DFT results

formula	symmetry	theory	remark	alloy formation enthalpy from the P3̄m1 parent compounds ZrMo₂O₈ and ZrW₂O₈ [meV per atom]
ZrMoWO8	P3m1	LDA	doubtful: it includes the strain energy of another functional's geometry	0.606